Computed values

orthorhombic ordered NiGe0.5Si0.5 (Pmc2_1, No. 26), (010)-oriented surface, film thickness 11.2 Å; PBE (remark: doubtful: it includes the strain energy of another functional's geometry); surface energy per unit area: 1.91 J/m2
delta′-LiAl3 (Pm-3m), (111) surface, 16.3 Å film; PET-MAD-S 1.6 (machine-learned potential); surface energy per unit area: 0.84 J/m2
orthorhombic ordered Hg0.2Zn0.8Se0.8Te0.2 (Imm2, No. 44), (100)-oriented surface, film thickness 6.3 Å; r2SCAN+D4 (remark: doubtful: it includes the strain energy of another functional's geometry); surface energy per unit area: 0.45 J/m2
orthorhombic WTa (Cmmm, No. 65), (100)-oriented surface, film thickness 8.1 Å; PBE; surface energy per unit area: 3.36 J/m2
tetragonal InNaTe2 (I4/mcm, No. 140), (101)-oriented surface, film thickness 10.8 Å; PET-OMat-S (machine-learned potential); surface energy per unit area: 0.31 J/m2
In4GaSb5 (Imm2), (100) surface, 9.1 Å film; PBEsol; surface energy per unit area: 0.46 J/m2
trigonal AlIn2As2Sb (P3m1, No. 156), (11-20)-oriented surface, film thickness 8.6 Å; PBE (remark: doubtful: it includes the strain energy of another functional's geometry); surface energy per unit area: 0.34 J/m2
rock-salt zirconium nitride (Fm-3m, No. 225), (001)-oriented surface, film thickness 18.2 Å; PBEsol; surface energy per unit area: 1.59 J/m2
orthorhombic FeCrB2 (Pmc2_1, No. 26), (010)-oriented surface, film thickness 12.2 Å; PET-OMat-S (machine-learned potential); surface energy per unit area: 3.13 J/m2
InAl2P3 (Cmc21), (100) surface, 17.9 Å film; r²SCAN (remark: doubtful: it includes the strain energy of another functional's geometry); surface energy per unit area: 0.91 J/m2
bronze-phase titanium dioxide, (110)-oriented surface, film thickness 10.7 Å; PBEsol; surface energy per unit area: 0.70 J/m2; vs expt.: TiO2 (rutile, P42/mnm): mean surface energy = 2.2 J/m² (surface enthalpy)
zinc-blende InP (F-43m), (110) surface, 14.5 Å film; WC (remark: doubtful: it includes the strain energy of another functional's geometry); surface energy per unit area: 0.69 J/m2; vs expt.: surface energy = 0.86 J/m² (single crystal, (110) face, indentation bend fracture)
Cu (Fm-3m), (110) surface, 14.2 Å film; MEAM (force field); surface energy per unit area: 1.41 J/m2; vs expt.: Cu (Fm-3m): mean surface energy = 1.7 J/m² (solid-vapor)
tetragonal CdSrSi3 (I4mm, No. 107), (100)-oriented surface, film thickness 9.3 Å; PBE; surface energy per unit area: 0.50 J/m2
tetragonal PtIrO4 (P-42_1m, No. 113), (100)-oriented surface, film thickness 4.6 Å; PBEsol (remark: doubtful: it includes the strain energy of another functional's geometry); surface energy per unit area: 1.71 J/m2
polar orthorhombic zirconia, (100)-oriented surface, film thickness 7.9 Å; PBE (remark: doubtful: it includes the strain energy of another functional's geometry); surface energy per unit area: 1.16 J/m2; vs expt.: ZrO2 (monoclinic, P21/c): mean surface energy = 3.4 J/m² (surface enthalpy, anhydrous surface, averaged over facets, calorimetry on nanoparticles)